{"compound": "ZnEt2 adsorbed on amorphous SiO2 with 2.1 OSiMe3 and 2.1 OH per nm²", "system": "non-dissociative adsorption, θ = 0.69 nm⁻²", "method": "r2SCAN+rVV10", "remark": "one small patch, and a learned potential made the glass; the surface is metastable, as it has a lower form", "net Bader charge on the adsorbate [e]": 0.00, "vacuum level shift on adsorption [eV]": 0.16}
{"compound": "substrate-free HfO2 film with a thickness of 8 cation layers, cut parallel to the (101) plane of the polar Pca21 crystal", "system": "polar axis ∥ c, biaxial strain ε = -1.5%, 1 × (OH⁻ on the +P face, H⁺ on the −P face) added per 35 Å² surface cell", "method": "r2SCAN on r2SCAN+rVV10 geometries", "remark": "not checked against measurements; sensitive to the arrangement of H", "vacuum level at the polarization's positive face minus that at its negative face [eV]": 0.12}
{"compound": "the reaction AlH(CH2CHCH2)* → AlH* + CH2CHCH2* on Al/Rh-terminated RhAl(110)", "method": "optB88-vdW//rev-vdW-DF2", "remark": "the same calculation in rev-vdW-DF2 missed its lab check", "activation barrier from the adsorbed reactant [eV]": 0.98}
{"compound": "bare Mo(110) surface", "system": "Cl atom (bonded to 3 Mo of the surface) of the adsorbed product of the step TiCl4 → TiCl3* + Cl*, at a coverage of 0.89/nm²", "method": "r2SCAN ΔSCF on r2SCAN+rVV10 geometries", "remark": "its lab check passed, but had no case like this; the product may have lower forms", "core-level Cl 2p3/2 binding energy (from the Fermi level, calibrated to one measured line) [eV]": 199.38}
{"compound": "cyclo-CH2CH2CH2CH2CH/Ti5Si3(0001) (Si/Ti termination)", "method": "rev-vdW-DF2", "remark": "the program warned about an electronic state", "shortest bond from adsorbate C to surface Ti [Å]": 2.40, "shortest bond from adsorbate H to surface Ti [Å]": 1.99, "longest C-C bond length within the adsorbate [Å]": 1.57}
{"compound": "gaseous Mo(CO)2(PF3)⁻", "system": "doublet, anion of: dicarbonyl(trifluorophosphine)molybdenum", "method": "ωB97X-D3(BJ)", "Hirshfeld charge on the Mo atom [e]": -0.14, "Hirshfeld charge on each carbonyl ligand [e]": -0.30, "Hirshfeld charge on the trifluorophosphine ligand [e]": -0.26, "Hirshfeld spin population on the Mo atom": 0.92, "Hirshfeld spin population on each carbonyl ligand": 0.03, "Hirshfeld spin population on the trifluorophosphine ligand": 0.02}
{"compound": "β-Ga2O3", "system": "Cu incorporated on the Ga sublattice, Wyckoff position 4i, 6-fold coordinated by O, average bond length 2.00 Å", "method": "r2SCAN with HSE06 band edges", "remark": "less sure for a partly filled d or f shell; the host's gap may be too narrow; this method missed its lab check", "transition level above valence band (0/-1) [eV]": 2.65, "transition level below conduction band (0/-1) [eV]": 1.54}
{"compound": "wurtzite ZnO", "space_group": "P63mc", "system": "La on Zn's site, charge +1, no free-carrier scattering, averaged over directions", "method": "r2SCAN + T-matrix and Boltzmann transport", "remark": "this method missed its lab check on dopants that give free carriers; the defect's scattering is probably a little low", "threshold defect concentration (lowering the lattice thermal conductivity at 300 K by 10%) [cm⁻³]": 5.3e+18, "threshold defect concentration (lowering the lattice thermal conductivity at 300 K by 50%) [cm⁻³]": 1.3e+20}
{"compound": "Heusler SnNi2Sc", "method": "PBEsol + Boltzmann transport with electron-phonon scattering", "remark": "the same calculation in r2SCAN missed its lab check", "phonon-limited resistivity at 295 K [μΩ cm]": 40.3, "electron mean free path at 295 K, as ρλ over the phonon-limited resistivity [nm]": 3.05}
{"compound": "the reaction SiF3N(CH3)2* → SiF2N(CH3)2* + F* on Si-terminated hexagonal MoSi2(10-11)", "method": "RPBE//rev-vdW-DF2", "remark": "the reactant is unbound in this method, so this means little", "activation barrier from the adsorbed reactant [eV]": 1.47}
{"compound": "pristine W(100)", "system": "one impact of a neutral 25 eV He atom, incidence along the surface normal, impact parameter 0.81 Å with respect to first-layer W and 1.67 Å with respect to W at 1.5 Å depth, surface temperature 0 K, depth counted downward from the top host atom", "method": "r2SCAN molecular dynamics", "remark": "one trajectory, not a mean", "distance from the projectile to its nearest atom (at 0.4 fs) [Å]": 3.52, "distance from the projectile to its nearest atom (at 2.2 fs) [Å]": 2.89, "distance from the projectile to its nearest atom (at 4.1 fs) [Å]": 2.27, "distance from the projectile to its nearest atom (at 6 fs) [Å]": 1.68, "distance from the projectile to its nearest atom (at 8 fs) [Å]": 1.19, "distance from the projectile to its nearest atom (at 10.5 fs) [Å]": 1.34}
{"compound": "SbBr3(s)", "system": "molecular crystal, space group Pnma", "method": "r2SCAN+rVV10//rev-vdW-DF2", "remark": "the same calculation in rev-vdW-DF2 missed its lab check on differences between like compounds; the crystal's bond lengths may be wrong, to judge by measurements", "static sublimation energy (no vibrations) [kJ/mol]": 80.0, "sublimation enthalpy at 298 K [kJ/mol]": 75.1}
{"compound": "gas-phase dissociation Rh(acac)3 → Rh(acac)2 + acac", "system": "acac: acetylacetonato", "method": "ωB97M-V//ωB97X-D3(BJ)", "remark": "not checked against measurements", "bond dissociation energy at 0 K [eV]": 2.85}
{"compound": "surface reaction SiI_ads → I_ads + Si_ads on the mixed Co–Si termination of CoSi(100)", "method": "harmonic transition-state theory on optB88-vdW//rev-vdW-DF2", "remark": "the same calculation in rev-vdW-DF2 missed its lab check on barriers", "log10 of the forward rate constant in s⁻¹ (200 °C)": 10.6, "log10 of the forward rate constant in s⁻¹ (300 °C)": 10.9, "log10 of the forward rate constant in s⁻¹ (400 °C)": 11.1, "log10 of the backward rate constant in s⁻¹ (300 °C, per site at unit coverages)": 12.1}
{"compound": "aqueous [Ni(C4H13N3)(H2O)3]²⁺", "system": "octahedral, triplet, ligand bound by 3 amine N; ligand, in any protonation state: diethylenetriamine", "method": "B3LYP-D4/C-PCM with no outer waters", "O-H bond length of the most positive H [Å]": 0.971, "zero-point energy [kJ/mol]": 697.8, "coordination number of Ni": 6}
{"compound": "gas-phase dissociation GeCl3(Me-amd)⁻ → GeCl2(Me-amd)⁻ (rearranged) + Cl", "system": "Me-amd: N,N'-dimethylacetamidinato", "method": "ωB97M-V//ωB97X-D3(BJ)", "remark": "not checked against measurements", "dissociation energy at 0 K [eV]": 1.90}